Calculated properties

In2Ga2AlP5 (Cm) was studied in HSE06@PBE, where its theoretical minimum direct band gap equals 2.223 eV.
Within HSE06@PBE, ordered ZnS<sub>0.625</sub>Se<sub>0.375</sub> (P3m1) (uniaxial [1-100] strain of +1%) is found to have a theoretical minimum direct band gap of 2.459 eV.